formula & space group & system & theory & remark & result \\
\hline
HfO$_2$ & No. 29 & $\mathrm{Mg_{Hf}}$–$\mathrm{Va_{O}}$, charge -1, spin 1/2, on the O site with 3 Hf at a mean 2.10 Å, about C1 symmetry, nucleus: O with 4 Hf at 2.10 to 2.32 Å, 2.2 Å from the atom with the most spin & DFT-HSE06 & the electron may be partly the host's own & net p spin on the atom (in its PAW sphere) 0.018 electrons \\
Pca2_1 Hf$_{0.5}$Zr$_{0.5}$O$_2$(111) ferroelectric capacitor with Pt(111) electrodes under short-circuit boundary conditions & - & 6 cation planes thick, ordered alloy, fcc Pt strained to fit the film, abrupt single-domain model, polarization counted from cubic fluorite, with 1/2 N added for each outermost cation at its top interface, polarized toward the top interface & PBEsol on r2SCAN+rVV10 geometries & not checked against measurements; an electrode reconstructed; an electrode reconstructed in the reference capacitor; includes any change in the interface's reconstruction & energy change from the stoichiometric interface (relative to N2 at 0 K, uncorrected) 0.82 eV per N added \\
Ta monomer at a close-packed step on V(110) & - & - & r2SCAN+rVV10 & this method missed its lab check on barriers; the adatom is metastable, as it's lower once it enters or rearranges the surface; the program warned about an electronic state & hopping barrier along the step's foot 0.372 eV \\
ZnO & - & $\mathrm{Cu_{Zn}}$–$\mathrm{In_{Zn}}$, charge +1, spin 1/2, about C1 symmetry, nucleus: O with 1 Cu at 1.91 Å and 3 Zn at 1.95 to 2.01 Å, 1.91 Å from the atom with the most spin & r2SCAN on HSE06 geometries & in a test radical the isotropic part was over 25% off the all-electron value & isotropic ¹⁷O hyperfine coupling a -21.7 MHz; axial ¹⁷O hyperfine coupling b (A∥ = a + 2b) -14.4 MHz \\
La–Ti co-doped polar o-phase Hf$_{0.5}$Zr$_{0.5}$O$_2$ (Pca2_1) with La on 12.5% and Ti on 6.25% of cation sites, compensated by vacancies on 3.12% of O sites & - & fully relaxed, single Hf$_{13}$Zr$_{13}$La$_4$Ti$_2$O$_{62}$ SQS & DFT-r2SCAN & not checked against measurements & Hill bulk modulus 180 GPa; Hill shear modulus 78 GPa \\
MgF$_2$(110) surface & - & reaction Mg* + 2 F* + 2 Htfac(g) → Mg vacancy + Mg(tfac)2(g) + 2 HF(g) (tfac = trifluoroacetylacetonate) at a top Mg atom (originally bonded to 5 F), in-plane supercell area: 1.58 nm2 & r2SCAN+rVV10 & this method missed its lab check on which materials etch & overall reaction energy per atom removed 4.51 eV \\
HfZrO4 & Pc & C on O's site next to Ga on Hf's site, an ordered alloy, in its lowest form at each charge & DD-r2SCAN & not checked against measurements & relaxation volume (charge -3, Fermi level at the valence band top) 10.1 Å³; relaxation volume (charge -3, Fermi level at the conduction band bottom) 3.6 Å³; slope of the formation energy with tensile biaxial strain in the (001) plane (charge -3, Fermi level at the valence band top) -139 meV/%; slope of the formation energy with tensile strain under uniaxial stress along [100] (charge -3, Fermi level at the valence band top) 35 meV/% \\
H$_3$PO$_4$-promoted aqueous hydrolysis of SiH$_3$-H at the Si-H bond & - & direct reaction in 1 M etchant without forming an adduct, 3 extra explicit solvent waters & DLPNO-CCSD(T)/CBS//B3LYP-D4 plus ωB97M-V/SMD solvation & this method missed its lab check; the change with temperature is unreliable & log10 of the Eyring rate per bond in s⁻¹ (80 °C, 1 mol/L of etchant) -9.5; log10 of the Eyring rate per bond in s⁻¹ (160 °C, 1 mol/L of etchant) -6.8 \\
SiO$_2$ (amorphous, surface OH: 4.1 nm⁻²) & - & band of the O-H stretch of hydrogen-bonded OH bonded to Si (the lower in wavenumber of 2 such; one mode per cell) at the reacting site before the step O-H* + SiMe3(NC4H8) → O-SiMe2(NC4H8)* + CH4, slab model with a cell area of 1.5 nm² & rev-vdW-DF2 & one small patch, and a learned potential made the glass & mean length of the stretching bonds 0.985 Å \\
interstitial-type O defect near the boundary of non-crystalline La$_2$O$_3$ on non-crystalline SiO$_2$ & - & host a-La$_2$O$_3$, depth from interface 1: 1.8 Å, bonded neighbors: 4 La at q = +2, 4 La at q = -2 & HISS & one site in one model; a metastable level in HSE06; the defect moves or rebonds away from this site; not converged with the cell's size; its depth differs with its charge; the same calculation in HSE06 missed its lab check & transition level above valence band of amorphous La2O3 (+2/+1) 2.35 eV \\
I/Si(111), coverage 5.2 I nm⁻², adsorbed on the clean 2×2 adatom/rest-atom reconstruction & - & in-plane supercell area: 1.53 nm2 & rev-vdW-DF2//r2SCAN+rVV10 & a rebuilt layer, which a real surface needn't reach; r2SCAN+rVV10 missed its lab check on level shifts & shift of the vacuum level from the unmodified surface (against the potential deep in the slab) 0.23 eV \\
4H-SiC & No. 186 & $\mathrm{Al_{Si}}$–$\mathrm{F_{i}}$, 4H polytype, charge -1, spin 1/2, on the hexagonal site of Si, about C1 symmetry, nucleus: C with 3 Si at 1.83 to 1.90 Å, with the most spin & DFT-HSE06 & this charge is never the stable one & principal ¹³C hyperfine value (smallest in size) 0.45 MHz; principal ¹³C hyperfine value (middle in size) 0.48 MHz; principal ¹³C hyperfine value (largest in size) 173 MHz; core-polarization part of the isotropic ¹³C hyperfine coupling -66.3 MHz \\
non-crystalline In–Ga–Zn oxide with [In]:[Ga]:[Zn] = 3:1:1 & - & O atom (bonded to 3 Ga; 3.03 Å from the defect) at an O vacancy holding one H (charge -1; as H on metal; the missing O was bonded to 2 In and 2 Zn; nearest metals Zn at 1.7 Å, Zn at 1.9 Å, In at 2.4 Å, Zn at 2.5 Å and Ga at 3.2 Å) & LAK on r2SCAN geometries & such values missed their lab check; a learned potential made the glass; it may ionize in a larger cell; metals trap two of the electrons, and in HSE06 such forms are almost never as stable as charge +1; includes a lasting rearrangement of the glass & quadrupole coupling C_Q of ¹⁷O 5.65 MHz \\
Ta$_2$O$_5$ (amorphous) & - & reaction Ta-O + H2S → Ta-SH + H-O of one molecule with one Ta-O bond, at the saddle point, site: 1.94 Å Ta–O bond selected for low product energy, Ta coordinated by 6 O, leaving O by 2 Ta, angle to the bond 133° & r2SCAN+rVV10 & a learned potential made the glass; other bonds change too; the attacked bond doesn't fully break; a higher saddle may lie on the way & imaginary wavenumber with the rest of the glass held still 1621 cm-1; distance from the attacked Ta to the leaving O 2.01 Å; distance from the attacked Ta to the molecule's S 3.00 Å; distance from the molecule's S to the transferred H 1.77 Å; distance from the leaving O to the transferred H 1.42 Å \\
grain boundary diffusion of B along the Σ3(111)[1$\bar{1}$0] symmetric tilt boundary of fcc Cu & - & - & RPBE & the same calculation in r2SCAN missed its lab check & energy of the substitutional B above the most stable state of B there 0.39 eV; energy of the interstitial B above the most stable state of B there 0.00 eV \\
amorphous gallium zinc oxide with an atomic Ga:Zn ratio of 5:1 & - & O atom (of a hydroxyl; neighbours Ga at 1.82 Å (which has 4 O), Ga at 1.97 Å (6 O); H at 0.979 Å; 0.98 Å from the defect) at interstitial H (charge +1; as a hydroxyl; nearest metals Ga at 2.3 Å, Ga at 2.4 Å, Ga at 2.5 Å, Ga at 2.5 Å and Ga at 3.1 Å), broadened by 1 eV, energy scale aligned to the experimental peak of ZnO & LAK with a full core hole on r2SCAN geometries & such values missed their lab check; a learned potential made the glass & onset of the O K-edge absorption (where the cross-section reaches 0.25 Mb) 534.17 eV; centroid of the O K-edge absorption (over 528 to 548 eV) 540.14 eV; peak energy of the O K-edge absorption (1st of 2 peaks) 537.5 eV; peak energy of the O K-edge absorption (2nd of 2 peaks) 543.3 eV \\
gaseous Zr(NMe2)2(OH) & - & name: bis(dimethylamido)(hydroxo)zirconium & binary-encounter-Bethe (BEB) theory on G0W0 levels//ωB97X-D3(BJ) & not checked against measurements & total electron-impact ionization cross section at 50 eV 24.4 Å²; total electron-impact ionization cross section at 70 eV 25.6 Å²; total electron-impact ionization cross section at 100 eV 24.8 Å²; total electron-impact ionization cross section at 200 eV 19.6 Å²; total electron-impact ionization cross section at 500 eV 11.5 Å²; total electron-impact ionization cross section at 1000 eV 6.96 Å² \\
Si$_{40}$O$_{70}$ model of amorphous SiOₓ with x = 1.75 & - & reaction Si-O + HBr → Si-Br + H-O of one molecule with one Si-O bond, single site chosen for a low-energy product: bond length 1.64 Å, Si under attack with 4 O neighbors, departing O with 2 Si neighbors and a bond angle of 128° & r2SCAN+rVV10 & not checked against measurements; the glass is a bond-switching model & energy of the molecule beside the bond before it reacts (relative to the free gas and the empty glass) -0.14 eV \\
decomposition of adsorbed Ru(CO)$_4$ to adsorbed Ru(CO)$_3$ and adsorbed CO on Ru(0001) with 9.8 preadsorbed H atoms per nm² & - & periodic surface cell of 1.02 square nanometres & rev-vdW-DF2 & this method missed its lab check on clean surfaces' barriers; the clean surface's value is doubtful & energy of the transition state less that on the clean surface, both relative to the gas 0.56 eV \\
an O vacancy holding two H in amorphous In-Ga-Zn oxide (In:Ga:Zn = 1:1:4) & - & mean over sites & HSE06 + transition-state theory with r2SCAN prefactors & a learned potential made the glass; not checked against measurements & log10 of the lowest-barrier hop's rate per second (charge 0, from two H on metals to one H on metal and a hydroxyl, at 100 °C) -6.2; log10 of the lowest-barrier hop's rate per second (charge 0, from two H on metals to one H on metal and a hydroxyl, at 250 °C) -0.8; log10 of the lowest-barrier hop's rate per second (charge 0, from two H on metals to one H on metal and a hydroxyl, at 400 °C) 2.3 \\
amorphous Y2Si2O7 & - & one Ne atom, at one cell's lowest site, centred 2.5 Å from the nearest atom of the undisturbed glass, closest contact Ne to O 2.56 Å, at rest & r2SCAN+rVV10 & a learned potential made the glass & harmonic wavenumber of the guest with the glass held still (highest mode) 200 cm-1; harmonic wavenumber of the guest with the glass held still (2nd highest mode) 180 cm-1; harmonic wavenumber of the guest with the glass held still (3rd highest mode) 120 cm-1 \\
C on O's site near the interface of amorphous SiO2 on amorphous InGaZnO4 (model 2) & - & 1.7 Å into the amorphous SiO2 from interface 1 & TASK & one site in one model; a metastable level in HSE06; includes a wider rearrangement of the stack; an unsure charge correction; the same calculation in HSE06 missed its lab check & transition level above valence band of amorphous InGaZnO4 (+4/+3) 1.36 eV; transition level above valence band of amorphous InGaZnO4 (+3/+2) 0.78 eV \\
TiN(111) slab capped by a complete layer of NH in place of the next N plane & - & surface N atom (bonded to 3 Ti, and to In of the adsorbate; level with the adsorbate-free surface's top heavy atom) beside the adsorbed product of the step N-H* + InMe3 → N-InMe2* + CH4, surface coverage 1.08 nm⁻² & r2SCAN+rVV10 & an idealized termination; the product may have lower forms & shortest bond length N-Ti 1.95 Å; longest bond length N-Ti 2.03 Å; bond length N-In (to the adsorbate) 2.15 Å \\
the gas-phase dissociative ionization e⁻ + RuH(hfac)(CO)2 → RuH(hfac)(CO)⁺ + CO + 2 e⁻ & - & hfac: hexafluoroacetylacetonato & r2SCAN-D4//ωB97X-D3(BJ) & not checked against measurements & thermochemical threshold energy at 0 K 11.11 eV \\